When trigonal ZrHfC (#156) is calculated with HSE06 hybrid DFT (remark: without LO-TO splitting), the top optical phonon is 577 cm-1.
We ran r2SCAN+rVV10 on rhombohedral Ge₂BiNbO₆ (#146) and found that its volume is 15.8 Å³/atom.
We ran DFT (PBEsol) on tetragonal GaMnV (#107) and found that its density of states within about 0.2 eV of the Fermi level is 1.047 states/eV per atom, its mean Fermi velocity is 2.094 10⁵ m/s, its shear modulus (Hill average) is 93.79 GPa, its Young's modulus (Hill average) is 243.4 GPa, its elastic constant C11 is 318.0 GPa and its elastic constant C12 is 154.3 GPa.
When ilmenite cadmium metastannate (#148) (-0.75% uniaxial strain along [11-20]) is calculated with MACE-MPA-0 (machine-learned potential), the energy relative to the unstrained cell is 0.370 meV/atom and the uniaxial stress, positive in tension is -1.157 GPa.
When orthorhombic Au₃SF₂ (#71) is calculated with DFT (PBEsol), the volume is 16.8 Å³/atom.
When tetragonal InAuCu₂ (#123) is calculated with rev-vdW-DF2, the volume is 15.5 Å³/atom.
We ran HSE06 hybrid DFT on orthorhombic AgMgO₂ (#65) and found that its calculated band gap is 0.00 eV.
Experiment gives GaSb (F-43m) a band gap of 0.73 eV (298 K). We ran HSE06 hybrid DFT on zinc-blende gallium antimonide (#216) and found that its calculated smallest direct gap is 0.777 eV.